Simulation summary

Ti₁₁O₁₈ (P1, no. 1) by r2SCAN meta-GGA => bulk modulus K 206 GPa